{"formula": "4H-SiC", "sg": "P6_3mc", "case": "F interstitial adjacent to a Ga substitutional on Si (F_{i}–Ga_{Si}), 4H polytype, charge 0, Cs symmetry, atom: the defect's F, with 1 C and 1 Ga as neighbours", "xc": "PBEsol at r2SCAN's lattice", "highest single-atom vibrational wavenumber with all other atoms frozen [cm-1]": 730}
{"formula": "beta-Ga2O3", "sg": "C2/m", "case": "N substitutional on O (N_{O}), charge +1, at a 3-fold site of O, Cs symmetry, atom: the defect's N, with 1 O and 3 Ga as neighbours", "xc": "HSE06 at r2SCAN's lattice", "highest single-atom vibrational wavenumber with all other atoms frozen [cm-1]": 654}
{"formula": "cubic InP", "sg": "F-43m", "case": "C substitutional on P adjacent to a C substitutional on P (C_{P}–C_{P}), charge +2, Cs symmetry, atom: one of the defect's two C, with 1 C and 3 In as neighbours", "xc": "DFT (r2SCAN)", "highest single-atom vibrational wavenumber with all other atoms frozen [cm-1]": 1322, "second-highest vibrational wavenumber from the single-atom partial Hessian (all other atoms frozen) [cm-1]": 251, "Einstein-oscillator wavenumber ν̃_E for one atom vibrating along its axis of smallest force constant in an otherwise rigid lattice [cm-1]": 199}
{"formula": "wurtzite GaN", "sg": "P63mc", "case": "Be on Ga's site next to interstitial Be, charge +1, Cs symmetry, atom: the defect's Be with the longer distance to its nearest N, with 4 N, 1 Be and 3 Ga as neighbours", "xc": "DFT (r2SCAN)", "highest single-atom vibrational wavenumber with all other atoms frozen [cm-1]": 732, "second-highest vibrational wavenumber from the single-atom partial Hessian (all other atoms frozen) [cm-1]": 646, "Einstein-oscillator wavenumber ν̃_E for one atom vibrating along its axis of smallest force constant in an otherwise rigid lattice [cm-1]": 445}
{"formula": "HfZrO4", "sg": "Pc", "case": "O self-interstitial adjacent to an O self-interstitial (O_{i}–O_{i}), polar orthorhombic phase, Hf and Zr in alternate (001) planes, charge +2, at a 3-fold site of O, C1 symmetry, atom: the O with the shortest nearest-neighbour distance of the defect's 3, with 1 O, 2 Hf and 2 Zr as neighbours", "xc": "DFT (r2SCAN)", "remark": "the structure may be metastable in r2SCAN", "highest single-atom vibrational wavenumber with all other atoms frozen [cm-1]": 742, "second-highest vibrational wavenumber from the single-atom partial Hessian (all other atoms frozen) [cm-1]": 478, "Einstein-oscillator wavenumber ν̃_E for one atom vibrating along its axis of smallest force constant in an otherwise rigid lattice [cm-1]": 299}
{"formula": "θ-Al2O3", "sg": "C2/m", "case": "O monovacancy adjacent to a Si substitutional on Al (V_{O}–Si_{Al}), charge +1, at a 3-fold site of O, C1 symmetry, atom: the defect's Si, with 3 O as neighbours", "xc": "DFT (r2SCAN)", "highest single-atom vibrational wavenumber with all other atoms frozen [cm-1]": 567, "second-highest vibrational wavenumber from the single-atom partial Hessian (all other atoms frozen) [cm-1]": 534, "Einstein-oscillator wavenumber ν̃_E for one atom vibrating along its axis of smallest force constant in an otherwise rigid lattice [cm-1]": 457}
{"formula": "diamond-cubic Ge", "sg": "Fd-3m", "case": "C on Ge's site next to a vacancy of Ge, at the measured lattice, charge -2, C3v symmetry, atom: the defect's C, with 3 Ge as neighbours", "xc": "DFT (r2SCAN)", "highest single-atom vibrational wavenumber with all other atoms frozen [cm-1]": 616, "second-highest vibrational wavenumber from the single-atom partial Hessian (all other atoms frozen) [cm-1]": 616, "Einstein-oscillator wavenumber ν̃_E for one atom vibrating along its axis of smallest force constant in an otherwise rigid lattice [cm-1]": 269}
{"formula": "zircon-type HfSiO4", "case": "Si-on-Hf antisite adjacent to a La substitutional on Hf (Si_{Hf}–La_{Hf}), charge -2, C1 symmetry, atom: the defect's Si, with 3 O as neighbours", "xc": "RPBE at r2SCAN's lattice", "highest single-atom vibrational wavenumber with all other atoms frozen [cm-1]": 449}
{"formula": "hexagonal La2O3", "case": "Si substitutional on La adjacent to a N substitutional on O (Si_{La}–N_{O}), charge 0, at a 4-fold site of O, C1 but nearly Cs symmetry, atom: the defect's N, with 1 Si, 3 La and 3 O as neighbours", "xc": "DFT (r2SCAN)", "highest single-atom vibrational wavenumber with all other atoms frozen [cm-1]": 756, "second-highest vibrational wavenumber from the single-atom partial Hessian (all other atoms frozen) [cm-1]": 399, "Einstein-oscillator wavenumber ν̃_E for one atom vibrating along its axis of smallest force constant in an otherwise rigid lattice [cm-1]": 366}
{"formula": "2H-MoS2", "case": "O substitutional on S adjacent to a Nb substitutional on Mo (O_{S}–Nb_{Mo}), 2H polytype, at the measured lattice, charge -1, Cs symmetry, atom: the defect's O, with 2 Mo and 1 Nb as neighbours", "xc": "DFT (r2SCAN)", "highest single-atom vibrational wavenumber with all other atoms frozen [cm-1]": 516, "second-highest vibrational wavenumber from the single-atom partial Hessian (all other atoms frozen) [cm-1]": 468, "Einstein-oscillator wavenumber ν̃_E for one atom vibrating along its axis of smallest force constant in an otherwise rigid lattice [cm-1]": 465}
{"formula": "hexagonal BN", "case": "C substitutional on B adjacent to a Be substitutional on B (C_{B}–Be_{B}), at the measured lattice, charge -1, Cs symmetry, atom: the defect's C, with 3 N as neighbours", "xc": "hybrid DFT (HSE06)", "highest single-atom vibrational wavenumber with all other atoms frozen [cm-1]": 1208}
{"formula": "wurtzite AlN", "sg": "P6_3mc", "case": "N self-interstitial adjacent to a N self-interstitial (N_{i}–N_{i}), charge -2, Cs symmetry, atom: the defect's N with the longer distance to its nearest N, with 1 N and 4 Al as neighbours", "xc": "DFT (r2SCAN)", "highest single-atom vibrational wavenumber with all other atoms frozen [cm-1]": 839, "second-highest vibrational wavenumber from the single-atom partial Hessian (all other atoms frozen) [cm-1]": 653, "Einstein-oscillator wavenumber ν̃_E for one atom vibrating along its axis of smallest force constant in an otherwise rigid lattice [cm-1]": 325}
{"formula": "C", "sg": "Fd-3m", "case": "Be on C's site next to O on C's site, charge -1, Cs symmetry, atom: the defect's Be, with 1 O and 3 C as neighbours", "xc": "RPBE at r2SCAN's lattice", "highest single-atom vibrational wavenumber with all other atoms frozen [cm-1]": 1001}
{"formula": "orthorhombic HfO2", "sg": "Pca2_1", "case": "Si substitutional on Hf adjacent to a C substitutional on O (Si_{Hf}–C_{O}), charge +1, at a 4-fold site of O, C1 symmetry, atom: the defect's Si, with 3 O and 1 C as neighbours", "xc": "DFT (r2SCAN)", "highest single-atom vibrational wavenumber with all other atoms frozen [cm-1]": 630, "second-highest vibrational wavenumber from the single-atom partial Hessian (all other atoms frozen) [cm-1]": 609, "Einstein-oscillator wavenumber ν̃_E for one atom vibrating along its axis of smallest force constant in an otherwise rigid lattice [cm-1]": 519}
{"formula": "monoclinic ZrO2", "case": "Ga substitutional on Zr adjacent to a C substitutional on O (Ga_{Zr}–C_{O}), charge +3, at a 3-fold site of O, C1 symmetry, atom: the defect's C, with 2 O and 1 Ga as neighbours", "xc": "DFT (r2SCAN)", "highest single-atom vibrational wavenumber with all other atoms frozen [cm-1]": 1210, "second-highest vibrational wavenumber from the single-atom partial Hessian (all other atoms frozen) [cm-1]": 1173, "Einstein-oscillator wavenumber ν̃_E for one atom vibrating along its axis of smallest force constant in an otherwise rigid lattice [cm-1]": 481}